compound; space group; theory; result
PtTe2; P-3m1; r²SCAN+D4; "ωp (maximum over directions) 4.03 eV; ρλ 20.6 10⁻¹⁶ Ω m²; best-axis ρλ product 20.1 10⁻¹⁶ Ω m²; highest ρλ among the transport axes 20.8 10⁻¹⁶ Ω m²; average in-plane plasma frequency 4.03 eV"
Ga5Bi2; R-3m; r²SCAN+D4; "ωp (maximum over directions) 9.01 eV; ρλ 9.4 10⁻¹⁶ Ω m²; best-axis ρλ product 7.2 10⁻¹⁶ Ω m²; highest ρλ among the transport axes 24.0 10⁻¹⁶ Ω m²"
Nb3O5F4; C2/m; r²SCAN+rVV10; ωp (maximum over directions) 3.35 eV
Bi2Po5; R-3m; r²SCAN+D4; "ωp (maximum over directions) 7.30 eV; ρλ 11.8 10⁻¹⁶ Ω m²; best-axis ρλ product 10.8 10⁻¹⁶ Ω m²; highest ρλ among the transport axes 14.6 10⁻¹⁶ Ω m²"
ThRhSn; P-62m; r²SCAN+rVV10; "ωp (maximum over directions) 2.93 eV; largest minus smallest principal plasma frequency 1.28 eV"
CsAu9Ga16; P4/mmm; r²SCAN+rVV10; "ωp (maximum over directions) 5.93 eV; largest minus smallest principal plasma frequency 4.03 eV"
KAu8Ga14; I4mm; r²SCAN+rVV10; "ωp (maximum over directions) 6.04 eV; largest minus smallest principal plasma frequency 3.63 eV"